{"formula": "tetragonal MgSc2Ni(110) surface", "sg": "P4/mmm, tetragonal", "case": "6.8 Å thick film", "xc": "HSE", "remark": "doubtful: it includes the strain energy of another functional's geometry", "specific surface energy [J/m2]": 1.20}
{"formula": "hexagonal Pd6SnSb2(10-10) surface", "sg": "P-62m, hexagonal", "case": "6.4 Å thick film", "xc": "r²SCAN", "specific surface energy [J/m2]": 1.08}
{"formula": "tetragonal Mg3Zn2Sn(110) surface", "sg": "P4/mmm, tetragonal", "case": "7.0 Å thick film", "xc": "BEEF-vdW", "remark": "doubtful: it includes the strain energy of another functional's geometry", "specific surface energy [J/m2]": 0.57}
{"formula": "trigonal TiMo2SiC4(11-20) surface", "sg": "P3m1, trigonal", "case": "8.3 Å thick film", "xc": "r²SCAN+SOC", "remark": "doubtful: it includes the strain energy of another functional's geometry", "specific surface energy [J/m2]": 1.86}